At the transition-state theory on rev-vdW-DF2//r2SCAN+rVV10 (no better than guessing on published processes) level, the initial uptake of MoCl5 after the inhibitor aniline (100 Pa; a full layer wherever it stays) on bare Mo(110) versus 4H-SiC(0001), with one OH on each top Si atom (precursor pressure of 10 Pa) (remark: this method missed its lab check on sticking probabilities; first steps on ideal surfaces, not a film's selectivity; the limits are for a further step that takes 1 s or no time; this approach missed its lab check on selectivity; uptake on hydroxylated SiC may be too high) shows a lower bound of log10 of the Mo(110)-to-hydroxylated-SiC uptake-rate ratio at 250 °C of 6.5 and a log₁₀ of uptake rate on Mo(110) over hydroxylated SiC (upper limit, 250 °C) of 9.4.